Computed values

According to transition-state theory on HSE06-D3(BJ)//r²SCAN+rVV10, the reaction Si-H* + Si3H8 → Si-SiH2(SiH3)* + SiH4 (ligand exchange on a hydrogen-ended surface) on hydrogen-passivated Si(100)-2×1 surface with one H bonded to each dimer Si atom (1.18 nm² surface cell) (remark: not checked against measurements) has a log10 of the rate constant of crossing the barrier in s⁻¹ (from the adsorbed state, 300 °C) of -7.4 and a log10 of the rate constant of crossing the barrier in s⁻¹ (from the adsorbed state, 400 °C) of -4.5. According to transition-state theory on HSE06-D3(BJ)//r²SCAN+rVV10 with a ωB97M-V cluster correction, the etch step (*O)2Si(OH)2 + H2O(g) + H2O(g) → (*O)Si(OH)3 + *OH + H2O(g) (H2O breaking the Si-O back bond, with a second H2O as the proton's relay; once the site has reacted with 1 H2O) on amorphous SiO₂ surface with 1.4 free OH/nm² (initial d(Si-O) = 1.61, 1.62, 1.63, 1.63 Å at the reacting Si, 1.63 Å bond broken, cell area 1.45 nm²) (remark: r2SCAN+rVV10 missed its lab check on barriers; one patch of a glass that a learned potential made; one site of one small amorphous model; the barrier may be largely the molecule's release from another site; the products lie above the transition state; the surface is metastable, as it has a lower form) has a log10 of the rate constant of crossing the barrier in s⁻¹ (from the adsorbed state, 25 °C) of -3.1, a log10 of the rate constant of crossing the barrier in s⁻¹ (from the adsorbed state, 250 °C) of 4.0 and a log10 of the rate constant of crossing the barrier in s⁻¹ (from the adsorbed state, 600 °C) of 7.9.